First-principles data

With r2SCAN, we obtain for Sr3Pt7Ga2 (R-3m) an electrons per atom (filled shells, Pt 5d) of 9.1, a band centre from the Fermi level (filled shells, Pt 5d) of -3.26 eV, an electrons per atom (filled shells, Ga 4s) of 1.3, a band centre from the Fermi level (filled shells, Ga 4s) of -7.27 eV, an electrons per atom (filled shells, Ga 4p) of 2.3 and a band centre from the Fermi level (filled shells, Ga 4p) of -4.20 eV. Calculations on Ca2MgNpO6 (P21/c) with r2SCAN yield a net magnetic moment of 0.10 μB per atom.